Computed values

Within PET-OMAD-S (machine-learned potential), Cs1 Lu1 O2 (P63/mmc) is found to have a C44 of 65.11 GPa, a Hill-averaged Poisson ratio of 0.269, a polycrystalline P-wave velocity of 4.803 km/s, a S-wave velocity of the polycrystalline material of 2.701 km/s and a θ_D from elastic constants of 346.5 K.
Within HSE, As1 Ga1 In3 P3 (Cm) is found to have a calculated VBM–CBM gap of 1.11 eV.
Within PET-OMat-S (machine-learned potential), Al2 Cu1 Ti3 (P3m1) is found to have a bulk modulus B_0 of 99 GPa.
Within r²SCAN, CaIrO3-type magnesium metasilicate (+2.25% shear, axes [010] and [100]) is found to have a calculated lowest direct band-gap energy E_dir of 6.021 eV. In the lab, unstrained MgSiO3 (enstatite, Pbca) shows a band gap of 8.8 eV (300 K, normal-incidence specular reflectance).
Ba2 Cd1 S4 Sr1 (P2/m) was studied in GGA-PBEsol, where its average electronic part of the relative permittivity equals 5.952 and its n_avg (long-wavelength limit, mean over directions) equals 2.440.
CdZn3SeTe2S (Pm) was studied in GGA-PBEsol, where its cell volume per atom equals 25.6 A^3/atom.
Within vdW-DF3-opt2, As1 Au1 Ca2 (Fm-3m) is found to have a calculated VBM–CBM gap of 0.23 eV.
Within rVV10, H1 I1 Se1 Ti1 (Cm) is found to have an ω_max(Γ) of the simulation cell of 895.9 cm⁻¹.
Mo1 Nb1 Ti1 Zn1 (P4mm) was studied in r²SCAN, where its in-plane ρλ product equals 10.71 10⁻¹⁶ Ω m² and its ρλ along the c-axis equals 12.50 10⁻¹⁶ Ω m².
Within r²SCAN, Ga7As4Sb3 (R3m) (at 2 GPa) is found to have a unit cell dimension a of 4.112 Å, a length of lattice vector c of 70.55 Å, a theoretical density of 5.561 g/cc, a mean NN distance of 2.473 Å, a shortest As nearest-neighbour distance of 2.429 Å and a distance from arsenic to the furthest atom in its first coordination sphere of 2.492 Å.
In1 Mg5 Pd1 (P4/mmm) was studied in r²SCAN, where its unit cell dimension a equals 4.551 Å, its length of lattice vector c equals 7.144 Å, its theoretical density equals 3.847 g/cc and its mean NN distance equals 2.820 Å.
Hf1 P2 V3 (I4mm) (-0.75% (110) biaxial strain) was studied in HISS, where its D(E) averaged from about 0.2 eV below to about 0.2 eV above E_F equals 0.403 states/eV per atom, its energy relative to the unstrained structure equals 2.554 meV atom⁻¹ and its direction-averaged in-plane stress σ_ip (positive for tension) equals -4.117 GPa.
Within HSE, Au1 Ir2 La2 (Immm) (remark: doubtful: it includes the strain energy of another functional's geometry) is found to have a formation energy per atom of -0.73 eV/atom.
Within HSE06+D3(BJ), S3 Se1 Te2 Ti3 (P31m) is found to have a D(E) averaged from about 0.2 eV below to about 0.2 eV above E_F of 0.217 states/eV per atom.
Within HISS+SOC, O6 Sn1 V2 (C2/c) is found to have an electron effective mass m* of 2.80 mₑ.
Within LDA, La2 Mg2 Pd1 (I4/mmm) is found to have a cell volume per atom of 25.4 A^3/atom.
Al4 As1 S3 (I4/mmm) was studied in r2SCAN+rVV10, where its calculated VBM–CBM gap equals 0.00 eV.
Within GGA-PBEsol, In1 N4 Sc2 Y1 (P4mm) is found to have a θ_D from elastic constants of 643.9 K.
Within HSEsol+SOC, Cr1 Mo1 W1 (Fmm2) is found to have a D(E) averaged from about 0.4 eV below to about 0.4 eV above E_F of 0.426 states/eV per atom and a mixing enthalpy with respect to I4/mmm WCr2 and I4/mmm WMo2 of 33.58 meV atom⁻¹.
Ti2Si (P63/mmc) was studied in HSE (remark: doubtful: it includes the strain energy of another functional's geometry), where its E − E(P-62m) equals 59.06 meV atom⁻¹.
Al2 Au1 Cu1 Se4 (I-4) was studied in r²SCAN, where its calculated VBM–CBM gap equals 1.05 eV.
Au3Zn (I4/mmm) was studied in PET-OMAD-S (machine-learned potential), where its lowest q = 0 optical phonon frequency ν_opt (minus sign if imaginary) equals 60.05 cm⁻¹.
Within rSCAN, S3 Se3 Sn2 Zr1 (P3m1) is found to have a calculated VBM–CBM gap of 0.85 eV.
HfOsP (P-62m) (on the lattice of TiOsP) was studied in HSEsol, where its D(E) averaged from about 0.2 eV below to about 0.2 eV above E_F equals 0.430 states/eV per atom.